DFT results

Crystal	Symmetry	Method	Bulk modulus B [GPa]
triclinic NiTiSi₂O₇	P1	r2SCAN+U	166
orthorhombic YGe₃	Cmcm	DFT (r2SCAN)	81